an O vacancy near the interface of HfO2/SiO2 on Si(001), 3.5 Å into the amorphous HfO2 from interface 2, the first interface of SiO2 with HfO2, at a site bonded to 3 Hf / hybrid DFT (HSE06) (remark: one site in one model) / total spin magnetic moment (q = 0): 0.00 μ_B / minimum hafnium–hafnium separation across the vacancy in the 0 charge state: 3.14 Å
interstitial O near the interface of amorphous HfO2 on amorphous SiO2, 0.3 Å into the amorphous HfO2 from interface 2, bonded to 2 O at charge +2, bonded to 1 Hf + 1 Si at charge -2 / hybrid DFT (HSE06) (remark: one site in one model; the defect moves or rebonds away from this site) / total spin magnetic moment (q = -1): 1 μ_B / nearest-neighbour distance of the O atom (O–Si), q = -1: 1.624 Å / atomic charge of O in the intrinsic atomic orbital basis, charge state -1: -0.86 e / max. Hirshfeld spin per atom (O, q = -1): 0.89 μ_B
Nb_Mo–V_S complex in free-standing monolayer 2H-MoS2 / hybrid DFT (HSE06) (remark: the spin is unsure; such sites, shapes and spins missed their lab check) / net magnetic moment from spin at q = +1: 2 μ_B
Ga dangling bond (backed by three N) with added Cl near the interface of SiO2 on the polar faces of GaN, depth 0.7 Å in the GaN, Ga-polar (0001) face against SiO2, interface 1 / hybrid DFT (HSE06) (remark: one site in one model; the passivant doesn't stay bonded at the defect; the defect moves or rebonds away from this site) / total spin magnetic moment (q = +2): 0.00 μ_B / nearest-neighbour distance of the Cl atom (Cl–O), q = +2: 1.734 Å / atomic charge of Cl in the intrinsic atomic orbital basis, charge state +2: 0.47 e